Calculated properties

β-Si3N4, C(i) defect, charge -1, spin 1/2, about Cs symmetry, nucleus: N with 1 C at 1.47 Å and 1 Si at 1.90 Å, part of the defect and with the most spin | HSE06 | a_iso(¹⁴N): 25.9 MHz | axial part b of the ¹⁴N hyperfine interaction (A∥ = a_iso + 2b): 39.5 MHz | e²Qq/h (¹⁴N): -5.21 MHz | ηQ: 0.25 | net unpaired spin inside the atomic Voronoi polyhedron: 0.805 electrons | s-projected spin magnetization within the atom's PAW sphere: 0.019 electrons
α-quartz SiO2, Fe(Si) defect, charge -1, spin 5/2, about C2 symmetry, nucleus: Fe with 4 O at 1.83 to 1.84 Å, part of the defect and with the most spin | PBEsol on HSE06 geometries | net unpaired spin inside the atomic Voronoi polyhedron: 4.009 electrons
InGaZnO4 (amorphous, low density, 4.75 g/cm³), O atom (neighbours Ga at 1.86 Å (which has 4 O), Ga at 1.92 Å (4 O), In at 2.10 Å (5 O); 2.63 Å from the defect) at an O vacancy holding one H (charge +1; as H on metal; the missing O was bonded to 1 In, 2 Ga and 1 Zn; nearest metals Ga at 1.9 Å, Ga at 2.2 Å, In at 2.3 Å, Zn at 2.5 Å and Ga at 3.0 Å) | LAK ΔSCF on r2SCAN geometries (remark: not checked against measurements; a learned potential made the glass; without the cell's charged background, about 0.2 eV higher per unit of positive charge) | O 1s core-level shift (CLS) from the mean O binding energy in the pristine film: 0.55 eV
Si2 Ti1 (space group Fddd), bound Cl–vacancy pair, with the vacancy on the Ti site,, Cl with 4 Ti and 6 Si neighbors, one Si leaving its site to form the antisite Si_Ti, incl. vacancy formation, μ_Cl from Cl2(g), μ_Ti from pure Ti | RPBE on rescaled r2SCAN geometries (remark: not checked against measurements) | solution energy without ZPE correction: 5.02 eV | solution energy including r2SCAN zero-point energy: 5.05 eV
gas-phase dissociation AlMe2(OH2) → AlMe(OH2) + CH3 | PBE0-D3(BJ)//ωB97X-D3(BJ) (remark: not checked against measurements) | D_0: 2.19 eV
amorphous InZnO_x (In/Zn = 1/2), O atom (bonded to 2 In and 2 Zn; 2.87 Å from the defect) at an O vacancy holding two H (charge 0; as two H on metals; the missing O was bonded to 4 In; nearest metals In at 2.3 Å, In at 2.6 Å, In at 2.6 Å, In at 2.8 Å and Zn at 3.0 Å) | r²SCAN (remark: such values missed their lab check; a learned potential made the glass; the sign means little, as η is near 1) | ¹⁷O quadrupolar coupling constant C_Q: -2.61 MHz | asymmetry parameter η of the electric field gradient tensor: 0.98
amorphous GaZnO_x (Ga/Zn = 5/1), O atom (neighbours Ga at 1.81 Å (which has 4 O), Ga at 1.85 Å (4 O), Zn at 1.99 Å (4 O)), no defects, quench #2 | r2SCAN ΔSCF (remark: not checked against measurements; a learned potential made the glass) | O 1s core-level shift (CLS) from the mean O binding energy in the pristine film: 0.18 eV
initially bare AlN(10-10), after replacing 2.2 N per nm² by 3 Cl each, 0.93 nm² cell | rev-vdW-DF2//r2SCAN+rVV10 | ΔE_vac vs. the unmodified surface (referenced to the potential deep in the slab): 1.64 eV
Al1 Co1 (space group Pm-3m), unsupported 0.73-nm-thick nanosheet with (111) faces, made, 9 atomic planes, top and bottom surfaces terminated by aluminum | PBEsol | density of states at the Fermi level: 0.469 states/(eV atom)
O vacancy near the a-HfO2/monolayer-WS2 interface, 6.1 Å into the amorphous HfO2 from interface 1, total charge +1, reaction: H in the O vacancy → the vacancy + H on a nearby anion | HSE06+D3(BJ) + transition-state theory with a kT/h prefactor (remark: one path at one site in one model; not checked against measurements) | log10(kf/s⁻¹) with zero-point energy correction at 125 °C: -22.2 | log10(kf/s⁻¹) with zero-point energy correction at 400 °C: -7.6 | decadic logarithm of the ZPVE-corrected rate constant of the reverse reaction in s⁻¹ at 125 °C: 10.9 | decadic logarithm of the ZPVE-corrected rate constant of the reverse reaction in s⁻¹ at 400 °C: 11.9
isolated neutral Ar–Tl diatomic system, lowest-energy electronic solution found, vs. two non-interacting atoms | scalar-relativistic r2SCAN (remark: not checked against measurements; lacks spin-orbit coupling, which matters here) | interaction potential at an internuclear distance of 1 Å: 172.7 eV | interaction potential at an internuclear distance of 1.1 Å: 115.8 eV | interaction potential at an internuclear distance of 1.2 Å: 79.04 eV | interaction potential at an internuclear distance of 1.3 Å: 54.50 eV | interaction potential at an internuclear distance of 1.4 Å: 37.83 eV | interaction potential at an internuclear distance of 1.5 Å: 26.39 eV
gas-phase reaction AlF3 → AlF2 + F | a collision-limit estimate on CCSD(T)//PBE0-D3(BJ) (remark: not checked against measurements) | log10 of the upper limit to the high-pressure-limit rate constant (s⁻¹) at 200 °C: -53.8 | log10 of the upper limit to the high-pressure-limit rate constant (s⁻¹) at 300 °C: -41.4 | log10 of the upper limit to the high-pressure-limit rate constant (s⁻¹) at 400 °C: -32.6
Rh3 W1 (space group P63/mmc) | HSE06 (remark: not checked against measurements; this method has a lower state, which isn't used) | spin-summed Fermi surface area: 27.9 Å⁻² | average Fermi velocity: 5.05 ×10⁵ m/s | density of states at the Fermi level: 0.595 states/(eV atom)
tungsten segregated at the Mo(110)∥N-terminated wz-AlN(000-1) coincidence interface, solute coverage 1 atom per 0.84 nm², 6:5 coincidence cell, 19.5° rotation, AlN strained 1.4% and -0.6% | RPBE (remark: not checked against measurements; an idealized interface, with no sites tried inside the AlN) | segregation energy at the preferred site with respect to the substitutional position in bulk Mo (negative = exothermic): 0.00 eV
amorphous Al2O3 with 7.2 OH/nm², reaction O-H* + Ru(tmm)(CO)3 → O-Ru(CO)3(tmm·H)* (Ru(tmm)(CO)3 = tricarbonyl(trimethylenemethane)ruthenium) at a full inhibitor layer of acetylacetone (enol) (bound by Hacac + OH* → C5H7O2* + H2O; 3.6 per nm²), cell footprint 1.11 nm², gas pressure set to 10 Pa | transition-state theory on r2SCAN+rVV10 (remark: not checked against measurements; a higher saddle may lie on the way; a surface atom is drawn up, over an unknown barrier; an unconfirmed saddle; one patch of a glass that a learned potential made; the slab has a lower form; with estimated vibrations) | log10 of the pre-exponential factor for the reaction from the adsorbed state in s⁻¹ at 250 °C: 12.0 | log10(k/s⁻¹) from the adsorbed state at 250 °C: -12.2
B3 Co1 Mo3 (space group Cmcm), r2SCAN-relaxed structure, a < b < c | HSE06 + Boltzmann transport with a constant mean free path (remark: not checked against measurements) | three-axis-averaged transverse orbital Δρ/ρ(0) at Bℓ = 100 T nm (ℓ the mean free path): 4.2 % | three-axis-averaged transverse orbital Δρ/ρ(0) at Bℓ = 1000 T nm (ℓ the mean free path): 89 % | orbital contribution to the longitudinal magnetoresistance at Bλ = 100 T nm, averaged over x, y and z: 2.1 % | orbital contribution to the longitudinal magnetoresistance at Bλ = 1000 T nm, averaged over x, y and z: 32 %
bare Si-Co-Si-terminated CoSi2(111) surface, reaction SiMe3(NMe2) → SiMe3* + NMe2* (SiMe3(NMe2) = (dimethylamino)trimethylsilane), surface cell area 1.10 nm² | r2SCAN+rVV10 | Si–N separation at the saddle point for the bond that breaks: 2.38 Å | lower bound on ν_imag of the transition state: 149 cm⁻¹
HfCl4 on clean NiAl(110), non-dissociative adsorption, θ = 1.08 nm⁻² | r2SCAN+rVV10 | shortest bond from adsorbate Cl to surface Al: 2.58 Å | shortest bond from adsorbate Hf to surface Ni: 2.39 Å | largest Δr(Hf–Cl) upon adsorption: 0.155 Å
the aqueous cleavage of the Si-O bond of Si(OSiH3)(CH3)2-OSiH3 (a cluster model of a low-k organosilicate) by water, 3 further explicit waters, in pure water, an alternative to the lowest path found, associative path | ωB97M-V/C-PCM//B3LYP-D4 (remark: this method missed its lab check) | Gibbs energy of activation at 25 °C taken as the largest increase from the reactants or any preceding minimum: 140.0 kJ mol⁻¹
isolated neutral Sb–Sb atom pair, lowest-energy electronic solution found, vs. two non-interacting atoms | scalar-relativistic ωB97M-V (remark: not checked against measurements) | interaction potential at an internuclear distance of 0.8 Å: 749.1 eV | interaction potential at an internuclear distance of 0.9 Å: 478.5 eV | interaction potential at an internuclear distance of 1 Å: 303.3 eV | interaction potential at an internuclear distance of 1.1 Å: 193.5 eV | interaction potential at an internuclear distance of 1.2 Å: 125.1 eV | interaction potential at an internuclear distance of 1.3 Å: 82.00 eV
[Al(SO4)2(H2O)4]− in water, octahedral, singlet, ligand bound by 2 sulfuryl O; ligand, in any protonation state: sulfate | ωB97M-V/SMD//B3LYP-D4 with no outer waters | Wiberg bond order from Al to the ligand's sulfuryl O: 0.46 | Wiberg bond index for Al–O(aqua): 0.36
amorphous Ga2O3, O atom (bonded to 3 Ga; 3.69 Å from the defect) at an O vacancy (charge 0; the missing O was bonded to 3 Ga; nearest metals Ga at 1.6 Å, Ga at 1.6 Å, Ga at 3.0 Å, Ga at 3.1 Å and Ga at 3.8 Å) | r²SCAN (remark: such values missed their lab check; a learned potential made the glass) | ¹⁷O quadrupolar coupling constant C_Q: 4.14 MHz | asymmetry parameter η of the electric field gradient tensor: 0.30
amorphous In-Zn oxide (In:Zn = 2:1), O atom (bonded to 3 In and 1 Zn at 1.99 to 2.20 Å), defect-free, quenched sample 1 | LAK on r2SCAN geometries (remark: such values missed their lab check; a learned potential made the glass) | ¹⁷O quadrupolar coupling constant C_Q: 1.82 MHz
interstitial O in amorphous Ga-Zn-O with an Ga/Zn atomic ratio of 1/5, at a site where it rests at charge 0 as a peroxide ion, with O bonded to Zn at 1.97 Å, Zn at 2.26 Å, Zn at 2.31 Å, Zn at 2.35 Å, and O bonded to Zn at 2.01 Å, Zn at 2.16 Å, Fermi level at the conduction band minimum, against ½O2 | HISS (remark: a learned potential made the glass; not checked against measurements, and a related check on crystals missed; one site in one model) | formation energy at charge 0: 0.59 eV | formation energy at charge -2: -2.17 eV
N1 Ta1 (space group P-62m), neutral V(Ta) defect, Δμi ≤ 0 and vacancy E_f ≥ 0 as the only bounds on the rich limits, no limits from other compounds | optB86b-vdW on r2SCAN geometries (remark: not checked against measurements) | defect formation energy (Ta-rich): 2.82 eV | defect formation energy (N-rich): 0.14 eV
amorphous In-Zn oxide (In:Zn = 1:1), O atom (bonded to 2 In and 2 Zn; 2.94 Å from the defect) at interstitial H (charge -1; as a hydroxyl; nearest metals Zn at 2.7 Å, In at 2.7 Å, In at 2.8 Å, Zn at 2.8 Å and In at 3.0 Å) | LAK on r2SCAN geometries (remark: such values missed their lab check; a learned potential made the glass; it may ionize in a larger cell; metals trap two of the electrons, and in HSE06 such forms are almost never as stable as charge +1; includes a lasting rearrangement of the glass) | ¹⁷O quadrupolar coupling constant C_Q: -2.88 MHz
H-capped (001) face of silicon with 2×1 periodicity, band of the bend of SiH bonded to B and two Si (mixed with the rock of BH2 bonded to two Si; the higher in wavenumber of 2 such; one mode per cell) at the reacting site after the step BH3(g) + H* → BH2* + H2(g) (at a surface Si atom), 2.4 nm² surface cell | r2SCAN+rVV10 (remark: the product may have lower forms) | proportion of the band due to the named motion: 73 %
h-BN (space group P63/mmc), Pd(B) defect | r2SCAN+rVV10 with HSE06 band edges | highest stable charge state: 1 e | q_min (lowest stable charge state): -3 e
molybdenite (MoS2) (space group P63/mmc), H(i) defect, μi = μi(pure element) for every species | HSE06 (remark: not checked against measurements) | formation energy (EF = Eg/2): 1.37 eV | energetically most favorable charge state, Fermi level halfway between VBM and CBM: 1 e | defect formation energy ΔHD,q (q = +1, EF = EV): 0.64 eV | defect formation energy ΔHD,q (q = 0, EF = EV): 1.60 eV | defect formation energy ΔHD,q (q = -1, EF = EV): 2.78 eV
the reaction Mo((CH3)3CN)2(N(CH3)2)2(g) + 6 SiH2Cl2(g) → MoSi2(s) + 2 CH3C(CH2)CH3(g) + 4 SiHCl3(g) + 2 CH3NCH2(g) + 6 H2(g) + N2(g) | r2SCAN+rVV10//rev-vdW-DF2 (remark: this method missed its lab check, putting depositions too far uphill) | reaction energy (electronic): 2.37 eV | Gibbs reaction energy at 200 °C, all gases at 1 bar each: -3.41 eV | Gibbs reaction energy at 300 °C, all gases at 1 bar each: -4.42 eV | Gibbs reaction energy at 400 °C, all gases at 1 bar each: -5.45 eV
*SiI3 → *SiI2 + *I on NiSi2(111) (Si-terminated) | rev-vdW-DF2 (remark: this method missed its lab check; an earlier saddle may be higher; no saddle was found on the path; a reactant or product has no intact minimum) | maximum energy along the proposed reaction path, relative to the adsorbed reactant: 0.10 eV
gas-phase reaction ZnH(NH2) → Zn + NH3 | r2SCAN-D4//PBE0-D3(BJ) (remark: not checked against measurements) | ΔrH(298 K): 20.6 kJ mol⁻¹